First-principles data

[LAK on r2SCAN geometries] non-crystalline InGaZnO4, Ga atom (neighbours O at 1.82, 1.85, 1.86 and 1.93 Å; nearest metal Zn at 2.88 Å; 4.16 Å from the defect) at an O vacancy (charge +1; the missing O was bonded to 2 In and 1 Ga; nearest metals Ga at 1.9 Å, In at 2.1 Å, In at 3.0 Å, Ga at 3.7 Å and Ga at 3.7 Å) (remark: a learned potential made the glass; it may ionize in a larger cell; this form is never the stable one in HSE06): local s spin magnetization inside the PAW sphere = 0.007 electrons, p-projected spin density integrated over the atomic PAW sphere = 0.006 electrons, local d spin magnetization in the PAW sphere = 0.001 electrons
[RPBE//r2SCAN+rVV10] bare Si(100) with asymmetric dimers in a p(2×2) arrangement, reaction HfCp(NMe2)3 → Hf(C5H5)(NMe2)2* + NMe2* (dissociative adsorption), 1.18 nm² cell (remark: not checked against measurements): E(product) − E(separated reactants) = -0.74 eV, reaction energy relative to the separated reactants, product at the best site found = -1.15 eV
[scalar-relativistic r2SCAN] He–Zr pair (neutral atoms, isolated), lowest electronic state found, the interaction energy over the bare nuclei's repulsion (remark: not checked against measurements; r2SCAN's free Zr atom has a configuration that isn't the lowest in CCSD(T)): screening function at an interatomic distance of 1.2 Å = 0.00954, screening function at an interatomic distance of 1.3 Å = 0.00663, screening function at an interatomic distance of 1.4 Å = 0.00450, screening function at an interatomic distance of 1.5 Å = 0.00300, screening function at an interatomic distance of 1.6 Å = 0.00196, screening function at an interatomic distance of 1.8 Å = 0.000813
[ωB97M(2)//PBE0-D3(BJ)] gas-phase reaction ScCp3 + NH3 → ScCp2(NH2) + CpH (remark: not checked against measurements): reaction enthalpy ΔHr at T = 298 K = 20.2 kJ/mol
[scalar-relativistic PBE0] I–Ba pair (neutral atoms, isolated), lowest electronic state found, relative to the separate atoms (remark: not checked against measurements): V(r = 0.8 Å) = 809.2 eV, V(r = 0.9 Å) = 523.6 eV, V(r = 1 Å) = 346.3 eV, V(r = 1.1 Å) = 237.2 eV, V(r = 1.2 Å) = 166.7 eV, V(r = 1.3 Å) = 119.1 eV
[B2GP-PLYP-D3(BJ)//ωB97X-D3(BJ)] gas-phase electron-impact dissociative ionization Mo(NH2) + e⁻ → NH2⁺ + Mo + 2e⁻ (remark: not checked against measurements; a structure keeps a stray imaginary mode): 0 K thermochemical threshold energy = 13.85 eV
[r²SCAN] H-doped ZnO (P63mc, 6.25% of O sites substituted, 2.6×10²¹ cm⁻³), periodic array of neutral dopants, at the undoped r2SCAN lattice, site symmetry 3m (remark: not checked against measurements; another form is close in energy, and other methods may prefer it): fractional change in the c lattice constant if the supercell were relaxed = 0.223 %, relative linear expansion perpendicular to c expected on cell optimization = 0.151 %, linear lattice dilation per unit dopant density = 0.66 Å³, calculated energy gap change attributable purely to doping-induced lattice strain = -0.009 eV
[r²SCAN] non-crystalline In2O3, O atom (bonded to 4 In; 2.38 Å from the defect) at an O vacancy holding two H (charge 0; as two H on metals; the missing O was bonded to 4 In; nearest metals In at 2.0 Å, In at 2.2 Å, In at 2.3 Å, In at 2.6 Å and In at 3.7 Å) (remark: such values missed their lab check; a learned potential made the glass): ¹⁷O NMR quadrupolar coupling parameter C_Q = -2.98 MHz, η (EFG) = 0.44
[B3LYP-D4/C-PCM with no outer waters] [NbF7]²⁻ in aqueous solution, capped trigonal prismatic, singlet: minimum bond length r_min(Nb–F) = 1.966 Å, max. Nb-F bond distance = 2.001 Å
[r²SCAN] polar orthorhombic (Pca21) HfO2 with Gd on 6.25% of the cation sites, Sc on 6.25% of the cation sites and compensating vacancies on 3.12% of the O sites, stress-free, one quasi-random Hf28Gd2Sc2O62 cell: mean static dielectric constant at fixed strain = 21.8, κ along the long axis a (static, fixed strain) = 19.4, κ along b (static, fixed strain) = 22.4, static dielectric tensor component ε33 at fixed strain, with 3 along the polar axis c = 23.5
[r2SCAN+rVV10] pristine Cu(111), inhibitor layer of (dimethylamino)dimethyl(octyl)silane (bound by SiMe2(nOct)(NMe2) → SiC12H28N* + ½ H2), 1.48 nm² cell (remark: this method missed its lab check on layers' densities and losses): number of molecules per unit area at saturation (until sites run out or further molecules gain over 0.6 eV less than the first) = 1.3 molecules per nm²
[HSE06 (partly with r2SCAN force constants) + T-matrix and Boltzmann transport] monoclinic HfO2, vacant Hf lattice site, charge -4, no free-carrier scattering, 1e20 defects/cm³, averaged over directions (remark: the same calculation in r2SCAN missed its lab check on dopants that give free carriers; the defect's scattering is probably a little low; the change in the bonds probably reaches beyond the atoms calculated; the host's anharmonic force constants fit less well than usual; a lower structure may have been missed; this charge state may not be the stable one): LTC at 300 K with a 20 nm boundary MFP = 4.07 W/m-K, LTC at 300 K with a 100 nm boundary MFP = 5.58 W/m-K, LTC at 300 K with a 1000 nm boundary MFP = 7.44 W/m-K
[DFT-LDA] polar orthorhombic (Pca21) HfO2 with Nd on 6.25% of the cation sites and compensating vacancies on 1.56% of the O sites, stress-free, one quasi-random Hf30Nd2O63 cell, uniform polarization reversal through the tetragonal structure (remark: the same calculation in r2SCAN+rVV10 missed its lab check; the tetragonal structure is distorted; real films switch at far lower fields): intrinsic Ec from the steepest slope of the path (forward) = 19.7 MV/cm, backward intrinsic coercive field (maximum-slope estimate from the switching path) = 16.3 MV/cm
[PBEsol on r2SCAN+rVV10 geometries] I41/amd TiO2 (anatase) as a freestanding (112) slab 6 cation layers thick, with 1 × (O replaced by 2 F) on each face per 29 Å² cell (remark: not checked against measurements): E_surf (mean of both faces, relative to the crystal and free HF and H2O at 0 K) = 0.07 J m-2, energy of the exchange reaction between the bare film and HF, evolving H2O, per O replaced by 2 F (negative if exothermic) = -1.469 eV, magnitude of the vacuum-level step across the film = 0.01 eV
[ωB97X-D3(BJ)] gaseous Re(O)H⁻, quartet, anion of: hydridooxorhenium: zero-point energy EZP = 0.205 eV
[r2SCAN on r2SCAN+rVV10 geometries] clean NiSi(010) slab (Miller indices referred to the Pnma cell with b shortest), surface Ni atom (bonded to 4 Si, and to F of the adsorbate; 0.1 Å above the adsorbate-free surface's top heavy atom) beside intact adsorbed MoF6, coverage 0.89 per nm² (remark: the thin slab distorts; the surface is metastable, as it has a lower form; partly dissociated, with a bond stretched by over 18%; at best metastable, as a reacted form is lower): ground-state Bader charge of Ni = -0.30 e, Bader charge on Ni in the core-hole state, including the charge of the hole = 0.07 e
[rev-vdW-DF2//r2SCAN+rVV10] NH2/NH-terminated amorphous Si3N4 (4.3 NH2/nm², 4.3 NH/nm²), reaction MoCl5 → MoCl5* (in which the surface's Si-N bond parts), 1.16 nm² cell (remark: not checked against measurements; its edge-sharing tetrahedra may be unusually reactive; one patch of a glass that a learned potential made; the slab has a lower form): reaction energy from the separated reactants to the adsorbed products = -1.43 eV
[HSE06 on r2SCAN geometries] 4H-SiC (P63mc) with Sb on 2.78% of the C sites (1.3×10²¹ cm⁻³), periodic array of neutral dopants, site beside 4 Si (hexagonal), at the undoped r2SCAN lattice, site symmetry 3m, no spin-orbit coupling (remark: not checked against measurements; another form is close in energy, and other methods may prefer it; the valence band edge is ill-defined): change in energy with doping of the lowest level arising from valence band edge splitting = -0.270 eV, share of the valence-band-edge spectral weight in the lowest split level = 60 %, doping shift ΔEv of the second-lowest-energy component of the split VB edge = 0.687 eV, spectral weight of the second-lowest sublevel of the split valence band edge = 33 %
[RPBE//rev-vdW-DF2] surface reaction SiH3(ads) → SiH2(ads) + H(ads) on C49-TiSi2(021) with Si termination (lattice parameters a < c < b) (remark: not checked against measurements): ΔE of reaction with adsorbates at infinite separation = 0.04 eV
[HSE06 on r2SCAN geometries] amorphous In-Ga-Zn oxide (In:Ga:Zn = 1:2:1), Zn atom (neighbours O at 1.93, 1.97, 2.06 and 2.19 Å; H at 1.72 Å; nearest metal Ga at 2.93 Å; 1.72 Å from the defect) at interstitial H (charge 0; as H on metal; nearest metals Zn at 1.7 Å, Ga at 2.3 Å, Ga at 2.6 Å, Ga at 2.9 Å and Ga at 3.0 Å) (remark: a learned potential made the glass; this form is never the stable one in HSE06): local s spin magnetization inside the PAW sphere = -0.007 electrons, p-projected spin density integrated over the atomic PAW sphere = 0.012 electrons, local d spin magnetization in the PAW sphere = 0.065 electrons
[r²SCAN] In-Ga-Zn oxide (amorphous, 2:1:1 metal atomic ratio), O atom (bonded to 2 In, 1 Ga and 1 Zn; 3.25 Å from the defect) at an O vacancy holding one H (charge -1; as H on metal; the missing O was bonded to 3 In and 1 Zn; nearest metals Ga at 1.6 Å, In at 1.7 Å, In at 2.4 Å, Zn at 3.0 Å and In at 3.6 Å) (remark: not checked against measurements; a learned potential made the glass; metals trap two of the electrons, and in HSE06 such forms are almost never as stable as charge +1; without the cell's charged background, about 0.2 eV higher per unit of positive charge; with the core hole its sign may differ): initial-state chemical shift of the O 1s binding energy from its mean in the defect-free film = -0.05 eV, change in the atom's initial-state O 1s binding energy on introducing the defect = -0.15 eV
[PBE0-D3(BJ)//ωB97X-D3(BJ)] gas-phase oxidative addition of NH3 to CuCl to form CuH(NH2)Cl (remark: the same calculation in ωB97M-V missed its lab check on transition metals' reaction enthalpies; a species has a lower, rearranged form; a species is a high-lying triplet, not what would really form): enthalpy change of the reaction at 298 K = 183.1 kJ/mol
[CCSD(T)//ωB97X-D3(BJ)] reaction LaO(OH)(g) + e⁻ → La(OH)(g) + O⁻(g) (remark: not checked against measurements): 0 K thermochemical threshold energy = 5.74 eV
[optB88-vdW//rev-vdW-DF2] reaction Si2H6* → 2 SiH3* on Si-terminated tetragonal MoSi2(112) precovered with 16.9 Si per nm², 1.24 nm² cell (remark: the same calculation in rev-vdW-DF2 missed its lab check on clean surfaces' barriers; the surface itself rearranges; the layer rearranges into a lower form than its reference; the layer has a lower arrangement that the search missed; counts from the reactant's rearranged layer): activation energy (Ea) relative to the adsorbed reactant state = 0.89 eV, activation barrier for the back reaction starting from separately adsorbed products = 2.33 eV